First-principles data

DFT (PBEsol) gives the band of the symmetric C-H stretch of CH2 bonded to two C (one mode per cell) at the reacting site after the step Ru(chd)(CO)3 → Ru(chd)(CO)2* + CO (chd = 1,3-cyclohexadiene) on (101) surface of α-cristobalite SiO<sub>2</sub> with 4.9 Q³ silanols/nm² (in-plane cell area of 1.6 nm²) (remark: the product may have lower forms) a mean bond length ⟨r⟩ of the stretching bonds of 1.108 angstrom.